compound; space group; system; functional; remark; result
CsRbSn2O3; R-3m; at 3 GPa; DFT-LDA; -; volume per atom 21.5 Å³ per atom
Ta4Nb3; No. 191; -; HSE06 hybrid DFT; without LO-TO splitting; top zone-centre optical mode 323 cm-1
FeMn4; No. 87; pressurized to 4 GPa; DFT (PBEsol); -; volume per atom 10.4 Å³ per atom
Sr6SnPbNF; F-43m; -; HSE06 hybrid DFT; -; computed minimum direct band gap 0.343 eV
RuLiZn2; No. 123; -; DFT (PBEsol); without LO-TO splitting; top zone-centre optical mode 404 cm-1
In3GaAsSb3; No. 6; -; DFT (PBEsol); -; lowest zone-center optical phonon frequency (negative if imaginary) 27.65 cm-1
Li2GeSe3; No. 44; -; DFT (PBEsol); -; E_f -0.75 eV atom⁻¹
Ti3PbB; No. 221; -; PET-OMat-S (machine-learned potential); -; E_f -0.34 eV atom⁻¹
CaAsH; P21/m; -; rSCAN; -; computed electronic band gap 0.64 eV
AuCu2Zn; No. 123; -; DFT (PBEsol); -; volume per atom 13.3 Å³ per atom
LaCaNiCu; No. 38; -; PET-OMat-S (machine-learned potential); -; volume per atom 23.3 Å³ per atom
NaZnCl3; No. 36; -; r²SCAN+D3(BJ); -; E_f -1.70 eV atom⁻¹
BaAlSiN3; No. 4; -; DFT (PBEsol); -; εs 13.9
CsRbK2Cd4As4; C2/m; +2.4% uniaxial strain along [001]; r2SCAN meta-GGA; -; "E_strained − E_unstrained 3.946 meV atom⁻¹; σ_uniaxial (tensile > 0) 1.649 GPa"
MgBeSi2As4; No. 82; -; r2SCAN meta-GGA; -; elastic Debye temperature θD 404.6 K
BaCaBeSb2; No. 36; +0.8% biaxial strain parallel to (100); DFT (PBEsol); doubtful: the gap is so narrow that the bands may be crossed or inverted; computed minimum direct band gap 0.351 eV